The (100) face of ZrTiCu (I4mm, No. 107) (9.2 Å thick film) was studied in r2SCAN meta-GGA, where its DOS within ~0.2 eV of E_F equals 1.085 states/eV per atom.
Within DFT-LDA, LaIr2Ge2 (P4/nmm) is found to have a DOS within ~0.2 eV of E_F of 0.574 states/eV per atom.
Sc5In2Al (I4/mmm, No. 139) was studied in HISS, where its DOS within ~0.2 eV of E_F equals 0.577 states/eV per atom.
The (100) face of CuIn5 (I4/mcm, No. 140) (3.5 Å thick film) was studied in DFT (PBEsol) (remark: doubtful), where its DOS within ~0.2 eV of E_F equals 0.439 states/eV per atom.
The (100) face of YPtZnAl2 (I4mm, No. 107) (8.2 Å thick film) was studied in DFT (PBEsol), where its DOS within ~0.2 eV of E_F equals 0.604 states/eV per atom.
Within PBEsol+SOC, an ultrathin sheet of CoTeBr (Pmmn, No. 59) (layer count 1) is found to have a DOS within ~0.2 eV of E_F of 0.509 states/eV per atom and a maximum local spin moment of 0.000 μ_B.
Within r2SCAN meta-GGA, a (110) thin film of MgSc3In2 (slab thickness of about 8 Å) is found to have a DOS within ~0.2 eV of E_F of 1.173 states/eV per atom.
Within r2SCAN meta-GGA, the (110) face of MoCo2Al (P4/mmm, No. 123) (3.8 Å thick film) is found to have a DOS within ~0.2 eV of E_F of 1.142 states/eV per atom.
The (110) face of ZnAl3 (P4/mmm, No. 123) (10.0 Å thick film) was studied in DFT (PBEsol) (remark: doubtful), where its DOS within ~0.2 eV of E_F equals 0.346 states/eV per atom.
Within DFT-LDA, the (110) face of Y5Au4Al (P4/mmm, No. 123) (7.5 Å thick film) (remark: doubtful) is found to have a DOS within ~0.2 eV of E_F of 0.742 states/eV per atom.
Within DFT (PBEsol), the (010) face of FeIr4Rh3 (C2/m, No. 12) (6.7 Å thick film) is found to have a DOS within ~0.2 eV of E_F of 1.406 states/eV per atom, a spin polarization around the Fermi energy of 2.56 % and a maximum local spin moment of 2.897 μ_B.
Within r²SCAN+SOC, the (10-11) face of RhPd (P-3m1, No. 164) (9.1 Å thick film) is found to have a DOS within ~0.2 eV of E_F of 1.746 states/eV per atom.
A (010) thin film of Fe2Zr3Si4 (about 8 Å thick, orientation given in the ordered crystal's axes, with manganese in place of the outermost iron) was studied in r2SCAN meta-GGA, where its DOS within ~0.2 eV of E_F equals 0.481 states/eV per atom, its spin polarization around the Fermi energy equals -2.69 % and its maximum local spin moment equals 3.831 μ_B.
Within r2SCAN meta-GGA, the (100) face of Sc5Co (C2/m, No. 12) (5.1 Å thick film) is found to have a DOS within ~0.2 eV of E_F of 1.357 states/eV per atom.
The (010) face of Ta11W (Cmmm, No. 65) (13.9 Å thick film) was studied in r2SCAN meta-GGA, where its DOS within ~0.2 eV of E_F equals 1.216 states/eV per atom.
The (10-11) face of ScCo6Ge4Si2 (P6/mmm, No. 191) (3.7 Å thick film) was studied in DFT (PBEsol), where its DOS within ~0.2 eV of E_F equals 0.867 states/eV per atom.